Computed values

BaB2C6 (P6/mmm); r2SCAN; volume 13.5 Å³/atom